DFT results

1. C₁₆H₁₈S₂ (P-1, No. 2): r²SCAN+rVV10 single-crystal elastic constant C45 -0.6 GPa, single-crystal elastic constant C46 0.7 GPa, single-crystal elastic constant C56 -2.1 GPa
2. IrHf₃Si₃ (C2/m, No. 12): r²SCAN n(Hf 5d) per atom summed over filled states 3.2, barycentre of the filled part of the Hf 5d band referenced to the Fermi energy -2.73 eV, n(Ir 5d) per atom summed over filled states 8.1, barycentre of the filled part of the Ir 5d band referenced to the Fermi energy -3.95 eV, n(Si 3p) per atom summed over filled states 2.9, barycentre of the filled part of the Si 3p band referenced to the Fermi energy -4.26 eV
3. AmLi₃As₂ (P-3m1, No. 164): r²SCAN barycentre of the filled part of the As 4p band referenced to the Fermi energy -1.98 eV
4. Ga₂NiTi₃ (P4/mmm, No. 123): r²SCAN absorptive part of the interband relative permittivity at 3 eV 15, absorptive part of the interband relative permittivity at 5 eV 12
5. LaHfNbN3 (P21/m): r²SCAN main component V_zz of the EFG tensor at La -8.83 ×10²¹ V/m², La quadrupolar asymmetry parameter η_Q 0.67, abs(C_Q) for La 44.0 MHz, highest NQR transition frequency for La 8.98 MHz, main component V_zz of the EFG tensor at Hf -11.3 ×10²¹ V/m², Hf quadrupolar asymmetry parameter η_Q 0.25
6. Ir₃Rh₂Y₂B₄ (Fmmm, No. 69): r²SCAN K_0 221 GPa
7. Gd2WO6 (C2/c): r²SCAN volume 13.2 Å^3/atom
8. Ir₃Ti₂Mg₂ (R-3m, No. 166): r²SCAN ε_1 at 633 nm 3.6, ε_2 at 633 nm 16
9. Rh₄NiCo₃ (I4/mmm, No. 139): r²SCAN volume 12.7 Å^3/atom
10. Ga₂FeNb₆ (P-62m, No. 189): r²SCAN ⟨V_Bader⟩(Nb) 16.4 Å3, ⟨V_Bader⟩(Fe) 15.8 Å3, ⟨V_Bader⟩(Ga) 17.9 Å3
11. PaMnCsSe₃ (Cmcm, No. 63): r²SCAN+rVV10 E_form -1.41 eV/atom
12. InAgTeS (I2₁2₁2₁, No. 24): r²SCAN+rVV10 shifted to the HSE06 gap n (E ∥ a, λ = 589 nm) 3.06, n (E ∥ b, λ = 589 nm) 3.09, refractive index for 589 nm light polarised parallel to the c-axis 3.00
13. NaRb₇Ge₈ (Pa-3, No. 205): r²SCAN volume 36.0 Å^3/atom
14. Pt₄PdLa (F-43m, No. 216): r²SCAN ε_1 at 633 nm 0.72, ε_2 at 633 nm 26
15. RbKSiSe3 (C2/m): HSE calculated band gap 2.84 eV
16. LaZrZn4 (P6/mmm): r²SCAN wavelength of the dip in reflectivity 670 nm, dip reflectivity R_dip 49 %